formula	symmetry	case	theory	result
LiAg3HfTe4	P-43m	H in an interstitial position (H_i)	the study of a defect (r2SCAN+rVV10, against HSE06's band edges)	formation energy of the defect with the Fermi level at mid-gap, under growth conditions that favour it 1.28 eV
SnGeO3	R-3	O-site N (N_O)	the study of a defect (r2SCAN+rVV10, against HSE06's band edges, with one trapped carrier's self-interaction removed)	formation energy of the defect with the Fermi level at mid-gap, under growth conditions that favour it 1.45 eV
LiCuTe	F-43m	Te-site Sb (Sb_Te)	the study of a defect (r2SCAN+rVV10, against HSE06's band edges)	formation energy of the defect with the Fermi level at mid-gap, under growth conditions that favour it 0.47 eV
ordered InAs0.875P0.125	F-43m	H in an interstitial position (H_i)	the study of a defect (r2SCAN+rVV10, against HSE06's band edges)	formation energy of the defect with the Fermi level at mid-gap, under growth conditions that favour it 1.28 eV
RbBa2YTe4	Cmmm	Te vacancy (V_Te)	the study of a defect (r2SCAN+rVV10, against HSE06's band edges)	formation energy of the defect with the Fermi level at mid-gap, under growth conditions that favour it 0.12 eV
Cu2ZnSiSe4	Pmn21	H in an interstitial position (H_i)	the study of a defect (r2SCAN, against HSE06's band edges)	formation energy of the defect with the Fermi level at mid-gap, under growth conditions that favour it 1.76 eV
CuSnI3	R-3	H in an interstitial position (H_i)	the study of a defect (r2SCAN+rVV10, against HSE06's band edges, with one trapped carrier's self-interaction removed)	formation energy of the defect with the Fermi level at mid-gap, under growth conditions that favour it 1.23 eV
ordered Ga0.5Al1.5O3	R-3	Cl in an interstitial position (Cl_i)	the study of a defect (r2SCAN, against HSE06's band edges)	formation energy of the defect with the Fermi level at mid-gap, under growth conditions that favour it 10.15 eV; chlorine interstitial defect formation energy relative to the pure element, with the Fermi level at midgap 8.95 eV
CuScS2	C2/m	H in an interstitial position (H_i)	the study of a defect (r2SCAN, against HSE06's band edges)	formation energy of the defect with the Fermi level at mid-gap, under growth conditions that favour it 1.69 eV
AgCu2TaTe2S2	P2	H in an interstitial position (H_i)	the study of a defect (r2SCAN, against HSE06's band edges)	formation energy of the defect with the Fermi level at mid-gap, under growth conditions that favour it 2.07 eV
Lu3Al5O12	Ia-3d	Li in an interstitial position (Li_i)	the study of a defect (r2SCAN, against HSE06's band edges, with one trapped carrier's self-interaction removed)	formation energy of the defect with the Fermi level at mid-gap, under growth conditions that favour it 1.02 eV; lithium interstitial defect formation energy relative to the pure element, with the Fermi level at midgap 0.35 eV
Hg4CdSe5	I-4m2	interstitial H	the study of a defect (r2SCAN+rVV10, against HSE06's band edges)	formation energy of the defect with the Fermi level at mid-gap, under growth conditions that favour it 0.68 eV
Mg4B6O13	I-43m	O-site N (N_O)	the study of a defect (r2SCAN, against HSE06's band edges)	formation energy of the defect with the Fermi level at mid-gap, under growth conditions that favour it 2.66 eV
alumotantite (AlTaO4)	-	F in an interstitial position (F_i)	the study of a defect (r2SCAN, against HSE06's band edges)	formation energy of the defect with the Fermi level at mid-gap, under growth conditions that favour it 4.13 eV; fluorine interstitial defect formation energy relative to the pure element, with the Fermi level at midgap 1.23 eV
Al2SeO6	P42/mnm	Cu in an interstitial position (Cu_i)	the study of a defect (r2SCAN, against HSE06's band edges)	formation energy of the defect with the Fermi level at mid-gap, under growth conditions that favour it 4.68 eV; copper interstitial defect formation energy relative to the pure element, with the Fermi level at midgap 3.20 eV
2H-MoSeS	-	H in an interstitial position (H_i)	the study of a defect (r2SCAN+rVV10, against HSE06's band edges)	formation energy of the defect with the Fermi level at mid-gap, under growth conditions that favour it 1.90 eV
realgar (As4S4)	P21/c	P on S's site	the study of a defect (r2SCAN+rVV10, against HSE06's band edges)	formation energy of the defect with the Fermi level at mid-gap, under growth conditions that favour it 1.10 eV
Ca2Sb2O7	Imma	H in an interstitial position (H_i)	the study of a defect (r2SCAN, against HSE06's band edges, with one trapped carrier's self-interaction removed)	formation energy of the defect with the Fermi level at mid-gap, under growth conditions that favour it -0.12 eV
LiMg2AlTe4	I-42m	Li antisite on the Mg site (Li_Mg)	the study of a defect (r2SCAN, against HSE06's band edges, with one trapped carrier's self-interaction removed)	formation energy of the defect with the Fermi level at mid-gap, under growth conditions that favour it -0.08 eV
KCuS4	C2/c	Cu-site Ni (Ni_Cu)	the study of a defect (r2SCAN, against HSE06's band edges)	formation energy of the defect with the Fermi level at mid-gap, under growth conditions that favour it 0.91 eV
CdSiN2	Pna21	B on Si's site	the study of a defect (r2SCAN, against HSE06's band edges)	formation energy of the defect with the Fermi level at mid-gap, under growth conditions that favour it 2.80 eV
WBSeS2	R3m	H in an interstitial position (H_i)	the study of a defect (r2SCAN+rVV10, against HSE06's band edges)	formation energy of the defect with the Fermi level at mid-gap, under growth conditions that favour it 2.31 eV
ordered Ga0.5Al0.5Sb	I-42d	H in an interstitial position (H_i)	the study of a defect (r2SCAN+rVV10, against HSE06's band edges)	formation energy of the defect with the Fermi level at mid-gap, under growth conditions that favour it 1.58 eV
RaSi5PN9	Cm	Cl in an interstitial position (Cl_i)	the study of a defect (r2SCAN, against HSE06's band edges)	formation energy of the defect with the Fermi level at mid-gap, under growth conditions that favour it 5.92 eV; chlorine interstitial defect formation energy relative to the pure element, with the Fermi level at midgap 2.78 eV